First-principles data

Zr<sub>2</sub>Au<sub>2</sub>In (space group P4<sub>2</sub>/mnm, No. 136); hybrid DFT (HSE06); calculated band gap: 0.00 eV
Ga<sub>2</sub>Al<sub>3</sub>O<sub>8</sub> (space group C2/m, No. 12), (1 0 0) slab, 9.0 Å thick layer; hybrid DFT (HSE06); calculated band gap: 0.00 eV
GaAlS<sub>2</sub>Se (space group Cm, No. 8), (0 1 0) slab, 9.3 Å thick layer; DFT (r2SCAN) (remark: doubtful: the cells may differ in a second way, such as a distortion that only some of them made, so their differences needn't come from the stated change); calculated band gap: 2.65 eV
CsCl-type ScAu, (1 1 0) slab, 4.7 Å thick layer; hybrid DFT (HSE06); calculated band gap: 0.00 eV; vs measured: bulk ScAu (CsCl type, Pm-3m): band gap 0 eV (a metal, no gap)
Hf<sub>4</sub>Te<sub>3</sub>SeH<sub>4</sub>I<sub>4</sub> (space group R3m, No. 160); GW (G₀W₀@PBEsol); calculated band gap: 2.20 eV
FePt<sub>2</sub>Zn (space group P4/mmm, No. 123), (1 1 0) slab, 7.8 Å thick layer; WC; calculated band gap: 0.00 eV
NaInSe<sub>2</sub> (space group R-3m, No. 166); PBE0@PBE; calculated band gap: 2.50 eV
Mg<sub>5</sub>Pd (space group P4/mmm, No. 123), (1 0 1) slab, 12.4 Å thick layer; SG4; calculated band gap: 0.00 eV